Simulation summary

formula & space group & case & method & highest power factor over relaxation time (300 K) [×10¹⁰ W/(m K² s)] & highest power factor over relaxation time (600 K) [×10¹⁰ W/(m K² s)] & highest power factor over relaxation time (900 K) [×10¹⁰ W/(m K² s)] \\
\hline
monoclinic barium calcium tungsten oxide (Ba$_{2}$CaWO$_{6}$) & C2/m & electrons in the conduction band & r²SCAN with spin–orbit coupling & 16 & 41 & 58 \\
monoclinic Sn(NH$_{2}$)$_{2}$F$_{2}$ & C2/m & hole-type charge carriers & HSE06 with spin–orbit coupling & 33 & 55 & 67 \\